Calculated properties

| Formula | Symmetry | System | Functional | VBM depth below vacuum [eV] |
|---|---|---|---|---|
| PbY₂Te₄ | P2/m | (001) slab | DFT-r2SCAN | 4.6 |